Calculated properties

| compound | system | theory | remark | min. Si-F bond distance [Å] | maximum Si–F bond length [Å] | length of the Si-Ta bond to the substrate [Å] | vertical distance above the highest heavy atom of the adsorbate-free surface [Å] |
|---|---|---|---|---|---|---|---|
| adsorbate-free Ta(110) | Si atom (in F3Si; bonded to 3 F, and to Ta of the surface) of reacted SiF4 (split into F3Si (on Ta) and F (on Ta)), coverage 0.81 per nm² | r²SCAN+rVV10 | other products may be lower | 1.58 | 1.71 | 2.54 | 2.2 |